First-principles data

- m-hafnium dioxide, interstitial molybdenum, charge +1, spin 1/2, about C1 symmetry, nucleus: Mo with 6 O at 2.10 to 2.23 Å and 3 Hf at 2.58 to 2.70 Å, part of the defect and with the most spin: PBEsol on HSE06 geometries (remark: not checked against measurements) eQV_zz/h for ⁹⁵Mo 4.91 MHz